DFT results

We ran PET-OMAD-S (machine-learned potential) on K$_{2}$Na$_{2}$SiGeAs$_{4}$ (C2, monoclinic) and found that its mixing energy relative to KNaGeAs$_{2}$ and KNaSiAs$_{2}$ in the Ima2 structure is 0.622 meV/atom.